| formula | space group | theory | result |
|---|---|---|---|
| BaGaGeIr2 | I4mm | DFT (r2SCAN) | magnitude of the Ir quadrupole coupling constant 259 MHz; highest Ir NQR frequency 130 MHz |
| Ir2MoZn2 | Cmmm | DFT (r2SCAN) | magnitude of the Ir quadrupole coupling constant 279 MHz; highest Ir NQR frequency 141 MHz |
| AuBaF4 | I4/mcm | DFT (r2SCAN) | magnitude of the Au quadrupole coupling constant 36.7 MHz; highest Au NQR frequency 18.7 MHz |
| Ba4InIrO8 | Cmmm | DFT (r2SCAN) | magnitude of the Ir quadrupole coupling constant 501 MHz; highest Ir NQR frequency 250 MHz |
| NbCoAuZn | P4mm | DFT (r2SCAN) | magnitude of the Co quadrupole coupling constant 5.95 MHz; highest Co NQR frequency 1.27 MHz; EFG V_zz (Au) -11.3 ×10²¹ V/m²; Au quadrupolar asymmetry parameter η_Q 0.00; magnitude of the Au quadrupole coupling constant 150 MHz; highest Au NQR frequency 74.8 MHz |
| InIrO6Pd | P-31c | DFT (r2SCAN) | magnitude of the Ir quadrupole coupling constant 398 MHz; highest Ir NQR frequency 199 MHz |
| Ir2MnPt | P4/mmm | DFT (r2SCAN) | magnitude of the Ir quadrupole coupling constant 102 MHz; highest Ir NQR frequency 51.4 MHz; EFG V_zz (Pt) -6.18 ×10²¹ V/m²; Pt quadrupolar asymmetry parameter η_Q 0.30 |
| KAuPSe2S | C2/m | r²SCAN+rVV10 | magnitude of the Au quadrupole coupling constant 629 MHz; highest Au NQR frequency 315 MHz |
| CaIr9La2 | R-3m | DFT (r2SCAN) | magnitude of the La quadrupole coupling constant 6.34 MHz; highest La NQR frequency 1.36 MHz |
| CoIr2 | Immm | DFT (r2SCAN) | magnitude of the Ir quadrupole coupling constant 80.2 MHz; highest Ir NQR frequency 44.2 MHz |
| Ga3Ir2Sr2 | C2/m | DFT (r2SCAN) | magnitude of the Ir quadrupole coupling constant 543 MHz; highest Ir NQR frequency 292 MHz |
| Ba2InNi2 | C2/m | r²SCAN+rVV10 | magnitude of the Ni quadrupole coupling constant 17.5 MHz; highest Ni NQR frequency 8.76 MHz; EFG V_zz (In) 21.0 ×10²¹ V/m²; In quadrupolar asymmetry parameter η_Q 0.00; magnitude of the In quadrupole coupling constant 392 MHz; highest In NQR frequency 65.3 MHz |
| Ga4IrMg | Pmma | DFT (r2SCAN) | magnitude of the Ir quadrupole coupling constant 83.8 MHz; highest Ir NQR frequency 42.9 MHz |
| Ir2NiZn4 | I4/mmm | DFT (r2SCAN) | magnitude of the Ir quadrupole coupling constant 257 MHz; highest Ir NQR frequency 142 MHz |
| F6IrSr | P-1 | DFT (r2SCAN) | magnitude of the Ir quadrupole coupling constant 811 MHz; highest Ir NQR frequency 406 MHz |
| Co2IrZr3 | Cmmm | DFT (r2SCAN) | magnitude of the Ir quadrupole coupling constant 308 MHz; highest Ir NQR frequency 156 MHz |
| MgHg2Te3 | Cmc21 | r²SCAN+rVV10 | magnitude of the Hg quadrupole coupling constant 10.5 MHz; highest Hg NQR frequency 5.46 MHz |
| CuHgO5Pu | C2/c | r²SCAN+U | magnitude of the Hg quadrupole coupling constant 551 MHz; highest Hg NQR frequency 284 MHz |
| BiSr3Zn | C2/m | r²SCAN+rVV10 | magnitude of the Bi quadrupole coupling constant 140 MHz; highest Bi NQR frequency 22.8 MHz |
| B2HfIr5Sc2 | P4/mbm | DFT (r2SCAN) | magnitude of the Hf quadrupole coupling constant 275 MHz; highest Hf NQR frequency 58.8 MHz; EFG V_zz (B) -0.30 ×10²¹ V/m²; B quadrupolar asymmetry parameter η_Q 0.34; magnitude of the B quadrupole coupling constant 0.292 MHz; highest B NQR frequency 0.149 MHz |
| CsHg2Np3Cl12 | C2/m | r²SCAN+U | magnitude of the Hg quadrupole coupling constant 115 MHz; highest Hg NQR frequency 58.2 MHz |
| AgAl2Au2MgY3 | Amm2 | DFT (r2SCAN) | magnitude of the Au quadrupole coupling constant 316 MHz; highest Au NQR frequency 160 MHz |
| Ir2MgZn | C2/m | DFT (r2SCAN) | magnitude of the Ir quadrupole coupling constant 109 MHz; highest Ir NQR frequency 54.6 MHz |
| Ni3AuBi8 | R-3 | DFT (r2SCAN) | magnitude of the Au quadrupole coupling constant 105 MHz; highest Au NQR frequency 52.4 MHz |
| IrTi2V | Ama2 | DFT (r2SCAN) | magnitude of the Ir quadrupole coupling constant 75.4 MHz; highest Ir NQR frequency 39.2 MHz |
| Ni4IrPt4 | I4/mmm | DFT (r2SCAN) | magnitude of the Ir quadrupole coupling constant 264 MHz; highest Ir NQR frequency 132 MHz; EFG V_zz (Pt) 2.78 ×10²¹ V/m²; Pt quadrupolar asymmetry parameter η_Q 0.29 |
| AsIrKO6 | P312 | DFT (r2SCAN) | magnitude of the Ir quadrupole coupling constant 134 MHz; highest Ir NQR frequency 67.3 MHz |
| IrK3Na2O6 | C2/m | DFT (r2SCAN) | magnitude of the Ir quadrupole coupling constant 115 MHz; highest Ir NQR frequency 62.8 MHz |
| SSbY3 | Cmcm | r²SCAN+rVV10 | magnitude of the S quadrupole coupling constant 4.11 MHz; highest S NQR frequency 2.28 MHz |
| AuLa2Ni4P3 | P-4m2 | DFT (r2SCAN) | magnitude of the Au quadrupole coupling constant 184 MHz; highest Au NQR frequency 91.9 MHz |
| AuGa2La | Cmcm | DFT (r2SCAN) | magnitude of the Au quadrupole coupling constant 23.0 MHz; highest Au NQR frequency 11.6 MHz |
| IrO4Sr | Cmc2_1 | DFT (r2SCAN) | magnitude of the Ir quadrupole coupling constant 407 MHz; highest Ir NQR frequency 229 MHz |